First-principles data

| Compound | Space group | Case | Method | Remark | Result |
|---|---|---|---|---|---|
| HfTi2SiO8 | #35 | Bi at the Ti position (Bi_{Ti}) (site 2 of 2), 1 out of 4 | HSE06 | doubtful: it includes the strain energy of another functional's geometry | energy of substitution 8.5 eV |
| Ge5C | P-3m1 | - | r2SCAN | - | lattice parameter along the a axis 3.781 Å; lattice parameter c 18.60 Å |
| ZrTa2SiC4 | #156 | - | PET-OMat-S (machine-learned potential) | - | C44 40.24 GPa; ν_H 0.348; aggregate compressional wave velocity V_P 5.678 km s⁻¹; aggregate shear-wave velocity V_S 2.739 km s⁻¹; θ_D from the mean sound velocity 381.6 K |
| YGe2NbO6 | #38 | (010)-oriented surface, 6.2 Å thick film | r2SCAN | - | γ_surf 0.6 J m⁻² |